{"formula": "La₅AlSi₂O₁₃", "sg": "Pm", "xc": "r²SCAN", "D_calc [g cm⁻³]": 5.49, "signed distance to the hull of all other phases (positive above) [meV/atom]": 5, "cohesive energy E_c [eV per atom]": 6.91}
{"formula": "CuMg₂GaSe₄", "sg": "I4̄", "xc": "r²SCAN", "D_calc [g cm⁻³]": 4.30, "signed distance to the hull of all other phases (positive above) [meV/atom]": 26, "cohesive energy E_c [eV per atom]": 3.53}
{"formula": "LiMgGe", "sg": "F4̄3m", "xc": "r²SCAN", "D_calc [g cm⁻³]": 2.79, "signed distance to the hull of all other phases (positive above) [meV/atom]": 156, "cohesive energy E_c [eV per atom]": 2.60, "density of states at the Fermi energy [per eV per atom]": 0.55}
{"formula": "NaSc2AsTe2", "sg": "R-3m", "case": "no spin", "xc": "r²SCAN", "D_calc [g cm⁻³]": 4.76, "cohesive energy E_c [eV per atom]": 4.20, "density of states at the Fermi energy [per eV per atom]": 0.039}
{"formula": "TiMo₂B₂", "sg": "P4/mbm", "xc": "r²SCAN", "D_calc [g cm⁻³]": 7.72, "signed distance to the hull of all other phases (positive above) [meV/atom]": 5, "cohesive energy E_c [eV per atom]": 6.35, "density of states at the Fermi energy [per eV per atom]": 0.21}
{"formula": "Ba2SiTe4", "sg": "P21/m", "xc": "r2SCAN+rVV10", "D_calc [g cm⁻³]": 5.20, "signed distance to the hull of all other phases (positive above) [meV/atom]": 3, "cohesive energy E_c [eV per atom]": 4.04, "measured": "density = 5.22 g/cm³ (monoclinic)"}
{"formula": "ScFe₃Si₂", "sg": "P6/mmm", "xc": "r²SCAN", "D_calc [g cm⁻³]": 5.54, "signed distance to the hull of all other phases (positive above) [meV/atom]": 6, "cohesive energy E_c [eV per atom]": 5.03, "density of states at the Fermi energy [per eV per atom]": 0.17}
{"formula": "antifluorite Na₂O", "xc": "r²SCAN", "D_calc [g cm⁻³]": 2.48, "signed distance to the hull of all other phases (positive above) [meV/atom]": -383, "cohesive energy E_c [eV per atom]": 3.02, "measured": "density = 2.36 g/cm³, cohesive energy = 210.8 kcal/mol (antifluorite)"}